Simulation summary

crystal & symmetry & method & electrical resistivity at 300 K [micro-ohm cm] \\
\hline
Y$_4$OS$_3$ & #65 & DFT-r2SCAN & 74.9 \\